Computed values

formula; space group; case; method; result
Co₂Ir₃Ru₂(100) surface; C2/m; 8.7 Å film; vdW-DF-cx; "mean density of states in a window of roughly ±0.2 eV centred on EF 1.397 states/eV per atom; near-EF spin polarization -13.99 %; highest spin magnetic moment among all atomic sites 1.667 Bohr magnetons"
Fe₇Mn(100) surface; Cmmm; 4.2 Å film; DFT (r2SCAN); surface energy 2.20 J/m²